crystal  theory  remark  result
Cr_Mo defect in a free-standing 2H-MoS₂ monolayer  r²SCAN+rVV10  a lower bound, as the guest's own compounds aren't counted; not checked against measurements  formation energy in charge state 0, Mo-rich conditions, with Cr in equilibrium with bcc Cr 1.13 eV; formation energy in charge state 0, S-rich conditions, with Cr in equilibrium with bcc Cr -1.64 eV
Hf on W's site beside an adatom of H in free-standing monolayer 2H-WSe2  r²SCAN+rVV10  the same atoms are lower as another defect; a lower bound, as the guest's own compounds aren't counted; not checked against measurements  E_form (neutral, W-rich, Hf ref. hcp Hf, H ref. H₂ gas) -0.50 eV; E_form (neutral, Se-rich, Hf ref. hcp Hf, H ref. H₂ gas) -2.12 eV
C_S defect in freestanding single-layer 2H-WS₂ at +4% biaxial strain  rev-vdW-DF2  a lower bound, as the guest's own compounds aren't counted; not checked against measurements  charge-neutral formation energy, W-rich limit, C from graphite 2.44 eV; charge-neutral formation energy, S-rich limit, C from graphite 3.62 eV
B_Te defect in a free-standing 2H-MoTe₂ monolayer  HSE06  a lower bound, as the guest's own compounds aren't counted; not checked against measurements  neutral-state formation energy at Mo-rich chemical potentials, with alpha-phase boron as the B source 2.06 eV; neutral-state formation energy at Te-rich chemical potentials, with alpha-phase boron as the B source 2.56 eV
W_Mo defect in a free-standing 2H-MoSe₂ monolayer  HSE06  a lower bound, as the guest's own compounds aren't counted; not checked against measurements  formation energy in charge state 0, Mo-rich conditions, with W in equilibrium with bcc W 0.35 eV; formation energy in charge state 0, Se-rich conditions, with W in equilibrium with bcc W -1.96 eV
Y adatom on free-standing monolayer h-BN  HSE06  not checked against measurements  charge-neutral formation energy, hcp Y reference 3.82 eV